Computed values

- Hf$_{2}$Zr$_{2}$VS$_{10}$ in C2/m, neutral hafnium-on-zirconium antisite (Hf$_{Zr}$), periodic cell with 30 atoms: rVV10 near-E$_{F}$ spin polarization 74.45 %, M$_{tot}$ per cell 2 μ_B, max. atomic spin moment m$_{s}$ 0.998 μ_B
- CoNi$_{2}$, slab cut parallel to the (001) plane, thickness: approx. 10 Å: HSE03 (remark: doubtful) near-E$_{F}$ spin polarization -52.36 %
- Ca$_{2}$Au$_{3}$Bi in P6/mmm, substitutional titanium impurity at the calcium site (TiCa) (next to 12 Au and 2 Ca), substitution level 1/12: r2SCAN+D3(BJ) near-E$_{F}$ spin polarization 2.32 %, max. atomic spin moment m$_{s}$ 1.212 μ_B
- CrAl$_{8}$ in I4/mmm, (001) face, d$_{slab}$ = 7.8 Å: r2SCAN+rVV10 (remark: doubtful) near-E$_{F}$ spin polarization 4.90 %
- Fe$_{2}$Ga$_{2}$S$_{5}$ in P6$_{3}$/mmc, two-dimensional structure, 1-layer: r²SCAN (remark: not the ground state) near-E$_{F}$ spin polarization -99.91 %, max. atomic spin moment m$_{s}$ 3.546 μ_B
- Mg$_{7}$TiH$_{16}$ in Fm$\bar{3}$m, neutral titanium-on-magnesium antisite (TiMg) (site 2 of 2), periodic cell with 24 atoms: TPSS (remark: doubtful) near-E$_{F}$ spin polarization -9.87 %
- Y2Pt2Sn in P4/mbm, Fe substituting for Pt, 1 in 12: GGA-PBEsol near-E$_{F}$ spin polarization -13.02 %
- Mg$_{3}$IrCu$_{2}$ in P$\bar{3}$m1, substitutional iron impurity at the copper site (FeCu) (site 3 of 3), substitution level 1/12: r²SCAN near-E$_{F}$ spin polarization -6.95 %, M$_{tot}$ per cell 3.418 μ_B, max. atomic spin moment m$_{s}$ 3.208 μ_B
- VPd in Pnma, (110) face, d$_{slab}$ = 5.9 Å: r²SCAN (remark: doubtful) near-E$_{F}$ spin polarization 11.55 %, max. atomic spin moment m$_{s}$ 2.453 μ_B
- Ba₂RuSnO₆ in Fm3̄m, #225, neutral V_Ba defect, 30-atom supercell: GGA-PBEsol near-E$_{F}$ spin polarization -64.94 %
- rock-salt thulium monosulfide, (001) face, d$_{slab}$ = 5.5 Å: GGA-PBEsol near-E$_{F}$ spin polarization -95.33 %, max. atomic spin moment m$_{s}$ 1.167 μ_B
- BaFeRhP$_{2}$ in I$\bar{4}$m2, (100) face, d$_{slab}$ = 3.8 Å: HSE (remark: doubtful) near-E$_{F}$ spin polarization -43.14 %
- CmSe2 in P4/nmm, As substituting for Se (8-fold site), 1 in 16: GGA-PBEsol (remark: doubtful) near-E$_{F}$ spin polarization -1.44 %, M$_{tot}$ per cell 55.42 μ_B
- Co$_{2}$PtNi in I4/mmm, (100) face, d$_{slab}$ = 3.6 Å: GGA-PBEsol near-E$_{F}$ spin polarization -77.01 %, max. atomic spin moment m$_{s}$ 1.967 μ_B
- Ni$_{6}$ZnSn in P$\bar{6}$m2, neutral zinc-on-nickel antisite (ZnNi) (site 1 of 2), periodic cell with 24 atoms: HISS (remark: doubtful) near-E$_{F}$ spin polarization -6.58 %, M$_{tot}$ per cell 10.43 μ_B
- L12 MnPt$_{3}$ in Pm$\bar{3}$m, substitutional niobium impurity at the manganese site (NbMn), substitution level 1/8: HSE near-E$_{F}$ spin polarization 5.84 %, M$_{tot}$ per cell 37.92 μ_B, max. atomic spin moment m$_{s}$ 4.394 μ_B